{"formula": "the reaction CH3OH* → CH3* + OH* on Rh(111) precovered with 6.0 CO per nm²", "case": "1.01 nm² cell", "xc": "rev-vdW-DF2", "C-O separation at the saddle point for the dissociating bond [Å]": 2.07, "abs(ν_imag) at the TS, rigid slab [1/cm]": 402, "Q_ads^TS (Bader, net) [e]": -0.10, "zero-point energy contribution to the forward activation barrier [eV]": -0.17}
{"formula": "the reaction CH3CO* → CH3C* + O* on Cu(111)", "xc": "rev-vdW-DF2", "C-O separation at the saddle point for the dissociating bond [Å]": 2.00, "abs(ν_imag) at the TS, rigid slab [1/cm]": 377, "Q_ads^TS (Bader, net) [e]": -1.05, "zero-point energy contribution to the forward activation barrier [eV]": -0.06}